Calculated properties

a-Si$_{3}$N$_{4}$ surface bearing 4.3 NH$_{2}$ groups and 4.3 NH groups per nm², reaction [C6H5O]* + MoCl5 → Cl* + [C6H5O]MoCl4 at a full inhibitor layer of phenol (bound by phenol → C6H5O* + H*; 1.7 per nm²), less one molecule per cell,, cell footprint 1.16 nm², gas pressure set to 10 Pa
functional: transition-state theory on optB88-vdW//r2SCAN+rVV10
remark: not checked against measurements; from a constrained structure, not a true saddle; its edge-sharing tetrahedra may be unusually reactive; its electronic state is in doubt; one patch of a glass that a learned potential made; the slab has a lower form; with estimated vibrations
log10 of the net rate per site in s⁻¹, ignoring competing reactions (250 °C): -9.5
log10 of the net rate per site in s⁻¹, ignoring competing reactions (400 °C): -7.3
log10 of the net rate per site in s⁻¹, ignoring competing reactions (550 °C): -6.3

bare Cu(111) slab, reaction CoCp(CO)2 → Co(C5H5)(CO)* + CO* (CoCp(CO)2 = dicarbonyl(cyclopentadienyl)cobalt) at a full inhibitor layer of aniline (bound by aniline → C6H6N* + ½ H2; 5.4 per nm²), less one molecule per cell,, cell footprint 1.48 nm², gas pressure set to 10 Pa
functional: transition-state theory on optB88-vdW//r2SCAN+rVV10
remark: not checked against measurements; from a constrained structure, not a true saddle; the product can fall back, so it assumes a further step that takes 1 s; the top may be a constrained point on the way into the layer; with estimated vibrations
log10 of the net rate per site in s⁻¹, ignoring competing reactions (150 °C): -33.2
log10 of the net rate per site in s⁻¹, ignoring competing reactions (250 °C): -29.4
log10 of the net rate per site in s⁻¹, ignoring competing reactions (350 °C): -26.8

amorphous SiO2 with 4.1 OH per nm², reaction O-[C3H9Si]* + Y(MeCp)3 → O-Y(MeCp)2* + [C3H9Si]MeCp (Y(MeCp)3 = tris(methylcyclopentadienyl)yttrium) at a full inhibitor layer of (dimethylamino)trimethylsilane (bound by SiMe3(NMe2) + H* → SiC3H9* + C2H7N; 2.8 per nm²), 1.45 nm² cell, gas at 10 Pa
functional: transition-state theory on optB88-vdW//r2SCAN+rVV10
remark: not checked against measurements; a higher saddle may lie on the way; a spectator ligand has slipped on or left its metal; one patch of a glass that a learned potential made; the slab has a lower form; with estimated vibrations
log10 of the net rate per site in s⁻¹, ignoring competing reactions (150 °C): -33.4
log10 of the net rate per site in s⁻¹, ignoring competing reactions (250 °C): -27.6
log10 of the net rate per site in s⁻¹, ignoring competing reactions (350 °C): -23.6

Al$_{2}$O$_{3}$ (amorphous, 7.2 surface F per nm²), reaction [C5H15NSi]* + HfCl4 → [C5H15NSi]·HfCl4 at a full inhibitor layer of (dimethylamino)trimethylsilane (bound by SiMe3(NMe2) → SiMe3(NMe2)*; 0.9 per nm²), cell footprint 1.11 nm², gas pressure set to 10 Pa
functional: transition-state theory on HSE06-D3(BJ)//r2SCAN+rVV10
remark: not checked against measurements; one patch of a glass that a learned potential made; the slab has a lower form; with estimated vibrations
log10 of the net rate per site in s⁻¹, ignoring competing reactions (150 °C): -16.9
log10 of the net rate per site in s⁻¹, ignoring competing reactions (250 °C): -11.3
log10 of the net rate per site in s⁻¹, ignoring competing reactions (350 °C): -9.2

amorphous HfO$_{2}$ with 6.7 OH/nm², reaction O-H* + Hf(NMe2)4 → O-Hf(NMe2)3* + HNMe2 (Hf(NMe2)4 = tetrakis(dimethylamido)hafnium) at a full inhibitor layer of butyl(dimethylamino)dimethylsilane (bound by SiMe2(nBu)(NMe2) + H* → SiC6H15* + C2H7N; 2.5 per nm²), cell footprint 1.19 nm², gas pressure set to 10 Pa
functional: transition-state theory on ωB97M-V//r2SCAN+rVV10
remark: not checked against measurements; a surface atom is drawn up, over an unknown barrier; an unconfirmed saddle; one patch of a glass that a learned potential made; the separated products may be too high; with estimated vibrations
log10 of the net rate per site in s⁻¹, ignoring competing reactions (150 °C): -27.8
log10 of the net rate per site in s⁻¹, ignoring competing reactions (250 °C): -23.5
log10 of the net rate per site in s⁻¹, ignoring competing reactions (350 °C): -20.6

Si$_{0.5}$Ge$_{0.5}$(100):OH,H with OH on Si and H on Ge in each dimer, alternating sides along the row, reaction O-H* + Ru(tmm)(CO)3 → O-Ru(CO)3(tmm·H)* (Ru(tmm)(CO)3 = tricarbonyl(trimethylenemethane)ruthenium), cell footprint 1.22 nm², gas pressure set to 10 Pa
functional: transition-state theory on ωB97M-V//r2SCAN+rVV10
remark: r2SCAN+rVV10 missed its lab check on sticking probabilities; a lower path may exist; one random arrangement of the alloy; the product can fall back, so it assumes a further step that takes 1 s; the saddle covers only part of the step; the saddle may be that of another motion
log10 of the net rate per site in s⁻¹, ignoring competing reactions (150 °C): -9.1
log10 of the net rate per site in s⁻¹, ignoring competing reactions (250 °C): -8.1
log10 of the net rate per site in s⁻¹, ignoring competing reactions (350 °C): -9.0
log10 of the net rate per site in s⁻¹, ignoring competing reactions (450 °C): -9.7

bare Ru(10-10) slab, reaction HfCl4 → HfCl3* + Cl* at a full inhibitor layer of (dimethylamino)trimethylsilane (bound by SiMe3(NMe2) → SiC5H14N* + ½ H2; 2.2 per nm²), cell footprint 0.92 nm², gas pressure set to 10 Pa
functional: transition-state theory on r2SCAN+rVV10
remark: not checked against measurements; from a constrained structure, not a true saddle; r2SCAN+rVV10's magnetism here may be an artefact; the rate leaves out the wait in a deeper state, so may be far too fast; the top may be a constrained point on the way into the layer; with estimated vibrations
log10 of the net rate per site in s⁻¹, ignoring competing reactions (150 °C): 4.0
log10 of the net rate per site in s⁻¹, ignoring competing reactions (250 °C): 3.5
log10 of the net rate per site in s⁻¹, ignoring competing reactions (350 °C): 2.9

hydroxylated monoclinic ZrO2(-111), with 4.5 bridging OH per nm², reaction [C6H5N]H* + Zr(NMe2)4 → [C6H5N]Zr(NMe2)3* + HNMe2 (Zr(NMe2)4 = tetrakis(dimethylamido)zirconium) at a full inhibitor layer of aniline (bound by aniline + OH* → C6H6N* + H2O; 2.3 per nm²), less one molecule per cell,, 1.33 nm² cell, gas at 10 Pa
functional: transition-state theory on HSE06-D3(BJ)//r2SCAN+rVV10
remark: not checked against measurements; with estimated vibrations
log10 of the net rate per site in s⁻¹, ignoring competing reactions (150 °C): -1.6
log10 of the net rate per site in s⁻¹, ignoring competing reactions (250 °C): 1.0
log10 of the net rate per site in s⁻¹, ignoring competing reactions (350 °C): -0.1

bare W(110) slab, reaction Mo(NtBu)2(NMe2)2 → Mo(NtBu)(NMe2)2* + NtBu* (Mo(NtBu)2(NMe2)2 = bis(tert-butylimido)bis(dimethylamido)molybdenum) at a full inhibitor layer of aniline (bound by aniline → C6H6N* + ½ H2; 2.7 per nm²), less one molecule per cell,, cell footprint 1.48 nm², gas pressure set to 10 Pa
functional: transition-state theory on r2SCAN+rVV10
remark: not checked against measurements; from a constrained structure, not a true saddle; with estimated vibrations
log10 of the net rate per site in s⁻¹, ignoring competing reactions (150 °C): -19.8
log10 of the net rate per site in s⁻¹, ignoring competing reactions (250 °C): -17.3
log10 of the net rate per site in s⁻¹, ignoring competing reactions (350 °C): -15.6

native oxide of tungsten, modeled as amorphous WO$_{3}$ with 4.1 OH per nm², reaction C5H13O3Si* + H2O → C5H14O3Si + OH* at a full inhibitor layer of trimethoxy(propyl)silane (bound by Si(nPr)(OMe)3 + H* → SiC5H13O2* + CH4O; 2.0 per nm²), cell footprint 1.46 nm², gas pressure set to 10 Pa
functional: transition-state theory on r2SCAN+rVV10
remark: this method missed its lab check on layers' densities and losses; a higher saddle may lie on the way; one patch of a glass that a learned potential made; with estimated vibrations
log10 of the net rate per site in s⁻¹, ignoring competing reactions (150 °C): -12.3
log10 of the net rate per site in s⁻¹, ignoring competing reactions (250 °C): -9.9
log10 of the net rate per site in s⁻¹, ignoring competing reactions (350 °C): -8.3
log10 of the net rate per site in s⁻¹, ignoring competing reactions (450 °C): -7.1

clean TiN (100) facet, reaction C2H5S* → C2H4 + SH* at a full inhibitor layer of diethyl disulfide (bound by Et2S2 → 2 C2H5S*; 2.8 per nm²), 1.78 nm² surface unit cell
functional: transition-state theory on rev-vdW-DF2//r2SCAN+rVV10
remark: r2SCAN+rVV10 missed its lab check on layers' densities and losses; a lower path may exist; the loss may only thin the layer; with estimated vibrations
log10 of the net rate per site in s⁻¹, ignoring competing reactions (150 °C): -8.0
log10 of the net rate per site in s⁻¹, ignoring competing reactions (250 °C): -3.7
log10 of the net rate per site in s⁻¹, ignoring competing reactions (350 °C): -0.8
log10 of the net rate per site in s⁻¹, ignoring competing reactions (450 °C): 1.3

wurtzite-type CoO(0001) surface with a bridging OH coverage of 5.7 nm⁻² (model of the native oxide of Co), reaction C6H11O* + H2O → C6H12O + OH* at a full inhibitor layer of 3-hexyne (bound by hexyne + H* → C6H11*; 2.8 per nm²), cell footprint 1.40 nm², gas pressure set to 10 Pa
functional: transition-state theory on r2SCAN+rVV10
remark: this method missed its lab check on layers' densities and losses; a higher saddle may lie on the way; includes a rearrangement of the surface; the top comes before the co-reactant splits
log10 of the net rate per site in s⁻¹, ignoring competing reactions (150 °C): -4.2
log10 of the net rate per site in s⁻¹, ignoring competing reactions (250 °C): -3.3
log10 of the net rate per site in s⁻¹, ignoring competing reactions (350 °C): -2.6
log10 of the net rate per site in s⁻¹, ignoring competing reactions (450 °C): -2.1

amorphous MoO$_{3}$ with 4.1 OH/nm² (model of the native oxide on Mo), reaction Ru(EtCp)(dmpd) → RuC14H20* (in which its Ru-C bond parts; Ru(EtCp)(dmpd) = (2,4-dimethylpentadienyl)(ethylcyclopentadienyl)ruthenium), cell footprint 1.46 nm², gas pressure set to 10 Pa
functional: transition-state theory on optB88-vdW//r2SCAN+rVV10
remark: r2SCAN+rVV10 missed its lab check on sticking probabilities; a spin crossing wasn't calculated; an approximate top, which may be no true saddle; an electron probably moves on adsorption; its electronic state is in doubt; one patch of a glass that a learned potential made; the adsorbed molecule is an ion; the path was followed in a higher electronic state; the product can fall back, so it assumes a further step that takes 1 s; with estimated vibrations
log10 of the net rate per site in s⁻¹, ignoring competing reactions (150 °C): 0.0
log10 of the net rate per site in s⁻¹, ignoring competing reactions (250 °C): -0.2
log10 of the net rate per site in s⁻¹, ignoring competing reactions (350 °C): -0.6
log10 of the net rate per site in s⁻¹, ignoring competing reactions (450 °C): -2.3

bare W$_{2}$N(001) isostructural with tetragonal β-Mo$_{2}$N, reaction Hf(NMe2)4 → Hf(NMe2)3* + NMe2* (Hf(NMe2)4 = tetrakis(dimethylamido)hafnium), cell footprint 1.46 nm², gas pressure set to 10 Pa
functional: transition-state theory on optB88-vdW//r2SCAN+rVV10
remark: r2SCAN+rVV10 missed its lab check on sticking probabilities; its electronic state is in doubt; the product can fall back, so it assumes a further step that takes 1 s; the saddle may be that of another motion; the slab has a lower form; with estimated vibrations
log10 of the net rate per site in s⁻¹, ignoring competing reactions (150 °C): -2.4
log10 of the net rate per site in s⁻¹, ignoring competing reactions (250 °C): -2.0
log10 of the net rate per site in s⁻¹, ignoring competing reactions (350 °C): -1.7
log10 of the net rate per site in s⁻¹, ignoring competing reactions (450 °C): -1.5

Si(100)-(2×1):Cl with one Cl per dimer atom, reaction RuCp2 → Ru(C5H5)* + C5H5* (opening one of the surface's Si-Si bonds; RuCp2 = bis(cyclopentadienyl)ruthenium), cell footprint 1.18 nm², gas pressure set to 10 Pa
functional: transition-state theory on HSE06-D3(BJ)//r2SCAN+rVV10
remark: r2SCAN+rVV10 missed its lab check on sticking probabilities; the product can fall back, so it assumes a further step that takes 1 s; with estimated vibrations
log10 of the net rate per site in s⁻¹, ignoring competing reactions (150 °C): -48.7
log10 of the net rate per site in s⁻¹, ignoring competing reactions (250 °C): -41.9
log10 of the net rate per site in s⁻¹, ignoring competing reactions (350 °C): -37.3
log10 of the net rate per site in s⁻¹, ignoring competing reactions (450 °C): -33.9

(2×1)-O/Mo(110) with 1/2 ML of O at 3-fold sites, reaction MoO2Cl2 → MoO2Cl* + Cl* at a full inhibitor layer of butanethiol (bound by BuSH → C4H9S* + ½ H2; 5.0 per nm²), cell footprint 1.82 nm², gas pressure set to 10 Pa
functional: transition-state theory on r2SCAN+rVV10
remark: not checked against measurements; from a constrained structure, not a true saddle; the inhibitors move aside, over an unknown barrier; the product can fall back, so it assumes a further step that takes 1 s; the top may be a constrained point on the way into the layer; with estimated vibrations
log10 of the net rate per site in s⁻¹, ignoring competing reactions (250 °C): -13.9
log10 of the net rate per site in s⁻¹, ignoring competing reactions (400 °C): -14.1
log10 of the net rate per site in s⁻¹, ignoring competing reactions (550 °C): -14.2

GaN(0001) with three OH and one H$_{2}$O per four surface Ga atoms, reaction O-H* + MoO2Cl2 → O-MoOCl2(OH)*, cell footprint 1.05 nm², gas pressure set to 10 Pa
functional: transition-state theory on ωB97M-V//r2SCAN+rVV10
remark: r2SCAN+rVV10 missed its lab check on sticking probabilities; includes a rearrangement of the surface; other bonds change too; the polar slab has an unscreened field; the product can fall back, so it assumes a further step that takes 1 s; the slab has a lower form; with estimated vibrations
log10 of the net rate per site in s⁻¹, ignoring competing reactions (150 °C): -7.3
log10 of the net rate per site in s⁻¹, ignoring competing reactions (250 °C): -7.8
log10 of the net rate per site in s⁻¹, ignoring competing reactions (350 °C): -9.1
log10 of the net rate per site in s⁻¹, ignoring competing reactions (450 °C): -10.1

bare Ir(111) slab, reaction [C4H9S]* + MoO2Cl2 → Cl* + [C4H9S]MoO2Cl at a full inhibitor layer of butanethiol (bound by BuSH → C4H9S* + ½ H2; 5.7 per nm²), less one molecule per cell,, cell footprint 1.59 nm², gas pressure set to 10 Pa
functional: transition-state theory on rev-vdW-DF2//r2SCAN+rVV10
remark: not checked against measurements; from a constrained structure, not a true saddle; the adsorbed precursor is ionized, so this holds only at about one per cell; the products lie above the transition state; the separated products may be too high; the top may be a constrained point on the way into the layer; with estimated vibrations
log10 of the net rate per site in s⁻¹, ignoring competing reactions (250 °C): -6.5
log10 of the net rate per site in s⁻¹, ignoring competing reactions (400 °C): -3.8
log10 of the net rate per site in s⁻¹, ignoring competing reactions (550 °C): -2.1

bare Rh(111) slab, reaction C4H9S* → C4H9* + S* at a full inhibitor layer of butanethiol (bound by BuSH → C4H9S* + ½ H2; 7.0 per nm²), 0.99 nm² surface unit cell
functional: transition-state theory on optB88-vdW//r2SCAN+rVV10
remark: r2SCAN+rVV10 missed its lab check on layers' densities and losses; a lower path may exist; its electronic state is in doubt; r2SCAN+rVV10's magnetism here may be an artefact; the loss may only thin the layer; the product can fall back, so it assumes a further step that takes 1 s; the products may lie far above their lowest places; with estimated vibrations
log10 of the net rate per site in s⁻¹, ignoring competing reactions (150 °C): -15.4
log10 of the net rate per site in s⁻¹, ignoring competing reactions (250 °C): -12.6
log10 of the net rate per site in s⁻¹, ignoring competing reactions (350 °C): -10.7
log10 of the net rate per site in s⁻¹, ignoring competing reactions (450 °C): -9.3